At the r2SCAN+rVV10 level, the reaction Ge-O-H* + SiCl4 → Ge-O-SiCl3* + HCl (next cycle's ligand exchange; following O-H* + GeCl4 → O-GeCl3* + HCl and then O-GeCl3* + H2O → O-GeCl2(OH)* + HCl and then O-GeCl2(OH)* + H2O → O-GeCl(OH)2* + HCl and then O-GeCl(OH)2* + H2O → O-Ge(OH)3* + HCl; the grafted Ge is bonded to one O of the surface) on α-cristobalite SiO2(101) with 4.9 single silanols per nm² (1.63 nm² cell) shows a reaction-induced change in the cell's outward surface dipole, with any gaseous byproduct removed, relative to the surface before the step of -0.14 e Å.

At the r2SCAN+rVV10 level, the etch step (*Ge)(*Si)(*SiF)SiF + F2(g) → (*Si)(*SiF)SiF2 + *GeF (F2 breaking the Si-Ge back bond; Ge in place of one of the site's Si neighbours) on F-Si(100) surface (2×1, 1 F on each dimer atom) (1.18 nm² cell) shows a dipole moment change Δμz per cell (z pointing out of the surface, after minus before the step, any volatile product removed) of -0.14 e Å.

At the r2SCAN+rVV10 level, the etch step (*Ge)GeCl3 + HCl(g) → *GeH + GeCl4(g) (HCl breaking the last Ge-Ge back bond) on Ge(111) with a monolayer of H (one on each outermost Ge atom) (1.25 nm² cell) shows an out-of-plane dipole change per cell at the transition state (relative to the surface before reaction, positive outwards) of -0.16 e Å, a Hirshfeld charge at the saddle point on the Cl atom taking part in the reaction of -0.20 e, a Hirshfeld charge at the saddle point on the H atom taking part in the reaction of -0.02 e and a dipole moment change Δμz per cell (z pointing out of the surface, after minus before the step, any volatile product removed) of 0.45 e Å.

At the r2SCAN+rVV10 level, the reaction O-H* + ZrBr4 → O-ZrBr3* + HBr (first ligand exchange) on hydroxylated α-Al2O3(0001), with 15.3 bridging OH per nm² (1.37 nm² cell) shows a reaction-induced change in the cell's outward surface dipole, with any gaseous byproduct removed, relative to the surface before the step of -1.27 e Å.

According to r2SCAN+rVV10, the etch step HBr(g) → Br (on 1 In) + H (on 1 As) (HBr splitting its H-Br bond, starting over In and As) on In0.5Ga0.5As(110) (clean surface) (1.46 nm² cell) (remark: the alloy is an ordered stand-in) has a change in outward dipole moment per cell from the initial surface to the adsorbed products of -0.26 e Å.

According to r2SCAN+rVV10, the etch step (*Si)SiCl3 + *Ge-Cl → *Si-*Ge + SiCl4(g), where the two that stay were already bonded before the step (SiCl4 leaving, with a neighbour's Cl; once the site has reacted with 2 Cl2) on (100)-oriented Si0.5Ge0.5 with a 2×1 surface whose dimer atoms each carry one Cl (at the Si that starts bonded to Cl at 2.05, Cl at 2.05, Cl at 2.06 and Si at 2.46 Å, whose 2.46 Å bond breaks, 1.22 nm² cell) (remark: includes the strain of a crowded layer; may include the relief of strain in an etched pit; one random arrangement of the alloy) has a dipole moment change Δμz per cell (z pointing out of the surface, after minus before the step, any volatile product removed) of 0.03 e Å.